Calculated properties

amorphous mixed oxide of indium, gallium and zinc in the atomic proportions 3:2:1, O atom (bonded to 2 Ga and 2 Zn; to 2 Ga and 1 Zn without the defect; 3.69 Å from the defect) at an O vacancy (charge +2; the missing O was bonded to 1 In and 2 Ga; nearest metals In at 2.3 Å, Ga at 2.3 Å, Ga at 2.4 Å, In at 2.9 Å and In at 3.4 Å) by LAK on r2SCAN geometries (remark: such values missed their lab check; a learned potential made the glass; includes a lasting rearrangement of the glass) -> ¹⁷O quadrupole coupling constant (C_Q) 2.69 MHz
amorphous mixed oxide of indium, gallium and zinc in the atomic proportions 1:2:1, O atom (bonded to 1 In and 2 Ga; to 1 In, 2 Ga and 1 Zn without the defect; 2.00 Å from the defect) at an O vacancy (charge +2; the missing O was bonded to 1 In and 2 Ga; nearest metals Ga at 2.1 Å, Ga at 2.3 Å, In at 3.2 Å, In at 3.4 Å and Ga at 3.5 Å) by r²SCAN (remark: such values missed their lab check; a learned potential made the glass; the structure isn't a minimum in HSE06; includes a lasting rearrangement of the glass) -> ¹⁷O quadrupole coupling constant (C_Q) -3.78 MHz, electric-field-gradient (EFG) asymmetry η 0.41
gallium zinc oxide (amorphous, 1 Ga per 2 Zn), O atom (bonded to 3 Zn; 3.89 Å from the defect) at interstitial H (charge -1; as H on metal; nearest metals Zn at 1.6 Å, Zn at 1.7 Å, Zn at 2.0 Å, Zn at 2.7 Å and Zn at 3.4 Å) by r²SCAN (remark: such values missed their lab check; a learned potential made the glass; usually not the lowest form at this charge; the sign means little, as η is near 1) -> ¹⁷O quadrupole coupling constant (C_Q) 3.99 MHz, electric-field-gradient (EFG) asymmetry η 0.92
indium zinc oxide (amorphous, 1 In per 3 Zn), O atom (bonded to 3 In and 1 Zn; 3.76 Å from the defect) at interstitial H (charge -1; as H on metal; nearest metals Zn at 1.7 Å, In at 1.9 Å, Zn at 2.2 Å, In at 2.5 Å and Zn at 2.9 Å) by HSE06 on r2SCAN geometries (remark: such values missed their lab check; a learned potential made the glass; usually not the lowest form at this charge) -> ¹⁷O quadrupole coupling constant (C_Q) 2.24 MHz
gallium zinc oxide (amorphous, 1 Ga per 5 Zn), O atom (bonded to 4 Zn; 3.74 Å from the defect) at an O vacancy (charge +2; the missing O was bonded to 4 Zn; nearest metals Zn at 1.6 Å, Zn at 1.9 Å, Zn at 2.2 Å, Zn at 2.5 Å and Zn at 3.1 Å) by LAK on r2SCAN geometries (remark: such values missed their lab check; a learned potential made the glass; includes a lasting rearrangement of the glass; the sign means little, as η is near 1) -> ¹⁷O quadrupole coupling constant (C_Q) -1.38 MHz
indium zinc oxide (amorphous, 1 In per 5 Zn), O atom (bonded to 1 In and 3 Zn; 3.35 Å from the defect) at an O vacancy holding one H (charge -1; as H on metal; the missing O was bonded to 2 In and 1 Zn; nearest metals In at 1.7 Å, Zn at 1.8 Å, In at 2.6 Å, Zn at 2.8 Å and In at 3.0 Å) by LAK on r2SCAN geometries (remark: such values missed their lab check; a learned potential made the glass; it may ionize in a larger cell; metals trap two of the electrons, and in HSE06 such forms are almost never as stable as charge +1) -> ¹⁷O quadrupole coupling constant (C_Q) -2.45 MHz
amorphous In-Ga oxide (In:Ga = 1:1), O atom (bonded to 1 In and 2 Ga; 3.95 Å from the defect) at interstitial H (charge -1; as a hydroxyl; nearest metals In at 2.4 Å, Ga at 2.4 Å, Ga at 2.5 Å, Ga at 2.8 Å and Ga at 3.1 Å) by HSE06 on r2SCAN geometries (remark: such values missed their lab check; a learned potential made the glass; it may ionize in a larger cell; metals trap two of the electrons, and in HSE06 such forms are almost never as stable as charge +1) -> ¹⁷O quadrupole coupling constant (C_Q) -4.45 MHz
amorphous mixed oxide of indium, gallium and zinc in the atomic proportions 1:4:1, O atom (bonded to 1 In and 2 Ga at 1.86 to 2.11 Å), melt-quench model no. 6, without defects by r2SCAN with semicore states (remark: such values missed their lab check; a learned potential made the glass) -> ¹⁷O quadrupole coupling constant (C_Q) 5.79 MHz
gallium zinc oxide (amorphous, 5 Ga per 1 Zn), O atom (bonded to 3 Ga; 3.80 Å from the defect) at an O vacancy (charge +2; the missing O was bonded to 2 Ga and 1 Zn; nearest metals Ga at 2.1 Å, Ga at 2.5 Å, Zn at 2.6 Å, Ga at 2.9 Å and Ga at 3.3 Å) by r²SCAN (remark: such values missed their lab check; a learned potential made the glass; includes a lasting rearrangement of the glass) -> ¹⁷O quadrupole coupling constant (C_Q) 5.33 MHz, electric-field-gradient (EFG) asymmetry η 0.27
indium gallium oxide (amorphous, 1 In per 5 Ga), O atom (bonded to 3 Ga; 3.32 Å from the defect) at interstitial H (charge +1; as a hydroxyl; nearest metals Ga at 2.4 Å, Ga at 2.5 Å, Ga at 2.6 Å, Ga at 2.8 Å and Ga at 3.1 Å) by r²SCAN (remark: such values missed their lab check; a learned potential made the glass; includes a lasting rearrangement of the glass) -> ¹⁷O quadrupole coupling constant (C_Q) 6.40 MHz, electric-field-gradient (EFG) asymmetry η 0.21
amorphous mixed oxide of indium, gallium and zinc in the atomic proportions 3:1:1, O atom (bonded to 2 In, 1 Ga and 1 Zn; 3.55 Å from the defect) at interstitial H (charge -1; as a hydroxyl; nearest metals In at 2.6 Å, Zn at 2.8 Å, In at 2.8 Å, In at 2.9 Å and In at 3.0 Å) by LAK on r2SCAN geometries (remark: such values missed their lab check; a learned potential made the glass; it may ionize in a larger cell; metals trap two of the electrons, and in HSE06 such forms are almost never as stable as charge +1; includes a lasting rearrangement of the glass) -> ¹⁷O quadrupole coupling constant (C_Q) -2.18 MHz
indium gallium oxide (amorphous, 2 In per 1 Ga), O atom (bonded to 2 In and 1 Ga at 1.83 to 2.14 Å), melt-quench model no. 4, without defects by LAK on r2SCAN geometries (remark: such values missed their lab check; a learned potential made the glass) -> ¹⁷O quadrupole coupling constant (C_Q) 5.12 MHz
indium zinc oxide (amorphous, 5 In per 1 Zn), O atom (bonded to 3 In and 1 Zn; 2.87 Å from the defect) at interstitial H (charge -1; as a hydroxyl; nearest metals Zn at 2.4 Å, In at 2.6 Å, In at 2.6 Å, In at 2.7 Å and In at 2.9 Å) by r²SCAN (remark: such values missed their lab check; a learned potential made the glass; metals trap two of the electrons, and in HSE06 such forms are almost never as stable as charge +1; includes a lasting rearrangement of the glass) -> ¹⁷O quadrupole coupling constant (C_Q) -1.44 MHz, electric-field-gradient (EFG) asymmetry η 0.71
amorphous mixed oxide of indium, gallium and zinc in the atomic proportions 1:3:6, O atom (bonded to 4 Zn; 3.35 Å from the defect) at an O vacancy holding one H (charge +1; as H on metal; the missing O was bonded to 1 Ga and 2 Zn; nearest metals Zn at 1.8 Å, Ga at 1.8 Å, Ga at 2.8 Å, Zn at 2.9 Å and Zn at 3.4 Å) by LAK on r2SCAN geometries (remark: such values missed their lab check; a learned potential made the glass; the sign means little, as η is near 1) -> ¹⁷O quadrupole coupling constant (C_Q) -3.08 MHz
indium zinc oxide (amorphous, 1 In per 1 Zn), O atom (bonded to 2 In and 2 Zn; 1.94 Å from the defect) at interstitial H (charge +1; as a hydroxyl; nearest metals Zn at 2.5 Å, Zn at 2.5 Å, Zn at 2.5 Å, In at 2.7 Å and In at 2.8 Å) by HSE06 on r2SCAN geometries (remark: such values missed their lab check; a learned potential made the glass; includes a lasting rearrangement of the glass) -> ¹⁷O quadrupole coupling constant (C_Q) 1.52 MHz
indium zinc oxide (amorphous, 2 In per 1 Zn), O atom (bonded to 4 In; 2.87 Å from the defect) at an O vacancy (charge +2; the missing O was bonded to 3 In; nearest metals In at 2.3 Å, In at 2.7 Å, In at 2.8 Å, Zn at 2.9 Å and Zn at 3.0 Å) by HSE06 on r2SCAN geometries (remark: such values missed their lab check; a learned potential made the glass; includes a lasting rearrangement of the glass) -> ¹⁷O quadrupole coupling constant (C_Q) -4.07 MHz